Simulation summary

HISS predicts that a (101)-oriented scheelite-type CaMoO<sub>4</sub> surface in I4<sub>1</sub>/a, #88 (9.5 Å thick) has an ionisation energy of 7.9 eV. r²SCAN predicts that a (010)-oriented CsVO<sub>3</sub> surface in Pbcm, #57 (6.1 Å thick) has a mean distance to the closest neighbouring atom of 1.975 Å, a distance between the top and bottom atomic planes of the slab of 4.845 Å and a minimum atomic pair distance r<sub>min</sub> of 1.637 Å. r²SCAN gives wurtzite MgSe in P63mc a unit-cell parameter a of 4.223 Å and a unit-cell parameter c of 6.812 Å. In experiments on it, a = 4.145, c = 6.723 Å (hexagonal). HSE06 predicts that Hg substituting for Tl (site 1 of 2) in RbTl2InBr4 in P2/m (1 in 8) (remark: doubtful: it includes the strain energy of another functional's geometry) has a substitution energy E<sub>sub</sub> of 1.7 eV.